Simulation summary

Q: What does r2SCAN+rVV10 give for an uncharged 180° domain wall in an SnS-type monolayer of Sn2SSe (Sn and S above, Sn and Se below) (wall initially centred on an upper-metal row, two walls per 10-cell supercell) (remark: not checked against measurements; the wall may be at a saddle, and functionals differ widely)?
A: The domain wall energy (negative if stripe domains are favored) is 59.67 meV/Å, the wall width (steepest-slope definition, between rows) is 7.9 Å and the peak polar displacement between the walls normalised to that of the uniformly polarised layer is 1.